Calculated properties

* the reaction SiClF3* → SiF3* + Cl* on Co/Si-terminated CoSi(100): harmonic transition-state theory on rev-vdW-DF2 (remark: this method missed its lab check on barriers; DFT didn't follow the whole path) log10 of the rate constant of the forward reaction in s⁻¹ at 200 °C 7.9, log10 of the rate constant of the forward reaction in s⁻¹ at 300 °C 8.6, log10 of the rate constant of the forward reaction in s⁻¹ at 400 °C 9.1, log10 of the backward rate constant in site⁻¹ s⁻¹ at 300 °C and unit coverages -0.2, log₁₀ of the surface reaction probability per collision from the gas phase at 300 °C -4.1
* gas-phase dissociative ionization e⁻ + GaH2(NMe3) → GaH(NMe3)⁺ + H + 2 e⁻: r2SCAN-D4//ωB97X-D3(BJ) (remark: not checked against measurements) reaction threshold energy from thermochemistry at 0 K 8.70 eV
* the gas-phase ion-pair formation e⁻ + Zr(CH2tBu)Cl3 → Zr(CH2tBu)Cl2⁺ (rearranged) + Cl⁻ + e⁻: B2GP-PLYP-D3(BJ)//ωB97X-D3(BJ) (remark: not checked against measurements) reaction threshold energy from thermochemistry at 0 K 7.83 eV
* complexation of aqueous Hf(OH)<sub>4</sub>(H<sub>2</sub>O)<sub>2</sub> by C<sub>6</sub>H<sub>8</sub>O<sub>7</sub> to form Hf(C<sub>6</sub>H<sub>5</sub>O<sub>7</sub>)(OH)(H<sub>2</sub>O)<sub>3</sub> plus 2 H<sub>2</sub>O, ligand, in any protonation state: citrate: PBE0-D3(BJ)/SMD//B3LYP-D4 with no outer waters (remark: not checked against measurements, and ωB97M-V/SMD's mean absolute error on binding constants is 8.1 log units) log K value for the reaction at 25 °C 13.6